| formula | case | theory | remark | energy of the transition state less that on the clean surface, both relative to the gas [eV] |
|---|---|---|---|---|
| dissociation CH3OH* → CH2OH* + H* on the Mo(110) surface precovered with 1.1 toluene molecules per nm² | 1.75 nm² surface supercell | optB88-vdW//rev-vdW-DF2 | the same calculation in rev-vdW-DF2 missed its lab check on clean surfaces' barriers; the clean surface's cell may differ in width | 0.08 |
| reaction SiH3N(CH3)2* → N(CH3)2* + SiH3* on Si-terminated tetragonal WSi2(112) precovered with 4.0 N(CH3)2 per nm² | 1.24 nm² surface supercell | r²SCAN+rVV10//rev-vdW-DF2 | the same calculation in rev-vdW-DF2 missed its lab check on clean surfaces' barriers; only an estimate, as no saddle converged; it binds differently on the clean surface | 1.86 |
| reaction Al(C2H5)3* → Al(C2H5)2* + C2H5* on Al-terminated θ-CuAl2(001) precovered with 2.2 Me-amd per nm² | 1.83 nm² cell, Me-amd: N,N'-dimethylacetamidinate | r²SCAN+rVV10//rev-vdW-DF2 | the same calculation in rev-vdW-DF2 missed its lab check on clean surfaces' barriers; the layer has a lower arrangement that the search missed; the barrier may be too high, as the path starts above the reactants' lowest state; the saddle has no imaginary mode on a rigid slab; the layer rearranges into a higher form than its reference, and a lower one may exist; the clean surface's cell may differ in width | 0.37 |
| the reaction RhH(CO)4* → Rh(CO)4* + H* on Rh(111) precovered with 7.9 O per nm² | 1.01 nm² cell | RPBE//rev-vdW-DF2 | the layer rearranges into a higher form than its reference, and a lower one may exist; the search may have missed a lower arrangement of the layer; the saddle is mainly another motion than the bond's breaking; it binds differently on the clean surface; the clean surface's value is doubtful | 2.51 |